DFT results

DD-RSH-CAM predicts that Sr on Nb's site in ferroelectric LiNbO3 [R3c] has a shortest Sr–O bond length, q = +3 of 2.39 Å, an off-center displacement of Sr (charge state +3) of 0.15 Å, a shortest Sr–O bond length, q = +1 of 2.31 Å, an off-center displacement of Sr (charge state +1) of 0.24 Å, a shortest Sr–O bond length, q = -1 of 2.28 Å and an off-center displacement of Sr (charge state -1) of 0.23 Å.
DD-RSH-CAM predicts that a Sr_Y center in rhombohedral YOF [R-3m] (remark: this charge state isn't settled) has a shortest Sr–O bond length, q = +3 of 2.38 Å, an off-center displacement of Sr (charge state +3) of 0.16 Å, a shortest Sr–O bond length, q = +2 of 2.37 Å, an off-center displacement of Sr (charge state +2) of 0.15 Å, a shortest Sr–O bond length, q = +1 of 2.38 Å and an off-center displacement of Sr (charge state +1) of 0.09 Å.